Simulation summary

formula, space group, case, method, remark, result
TiAs, "P-6m2, hexagonal", -1% isotropic strain within the (0001) plane, MACE-MPA-0 (machine-learned potential), -, atomic volume 17.1 Å^3/atom
Al9ScZr2, "P-3m1, trigonal", -, HSEsol, -, calculated energy band gap 0.00 eV
spinel In2CdO4, "Fd-3m, cubic", under uniaxial strain of -1% in the [001] direction, BLYP, -, calculated energy band gap 1.17 eV
AlGa4AgS8, "P-42m, tetragonal", -, HSE06, -, minimum optical phonon frequency ω_min at the Γ point (imaginary modes negative) 49.38 cm-1
Bi2K2O2SSe, "P4mm, tetragonal", -, BEEF-vdW, -, hole eff. mass (directional harmonic avg.) 1.086 mₑ
GaZnPd4P, "P4/mmm, tetragonal", -, PBEsol, -, ΔE_f -0.52 eV/atom
ZnLiCsTe2, "P3m1, trigonal", -, PBEsol, -, elastic Debye temperature θ_D 180.7 K
Zn2AgAu2Ca, "P-3m1, trigonal", -1% isotropic strain within the (0001) plane, BEEF-vdW, doubtful, strain-induced change in total energy 1.339 meV per atom